Simulation summary

polar orthorhombic HfO2 (space group #29), (Zr_Hf + La_Hf) complex, charge 0, spin 1/2, about C1 symmetry, nucleus: O with 3 Hf at 2.11 to 2.24 Å and 1 La at 2.43 Å, 4.66 Å from the atom with the most spin
functional: DFT-HSE06
remark: a lower, rearranged state exists; the electron may be partly the host's own
¹⁷O HFC principal value A_ii (lowest in magnitude): -0.80 MHz
¹⁷O A-tensor eigenvalue of intermediate magnitude: -0.81 MHz
principal component of A(¹⁷O) with the largest absolute value: -9.67 MHz
core correction A_1c to the ¹⁷O Fermi-contact hyperfine coupling: 2.48 MHz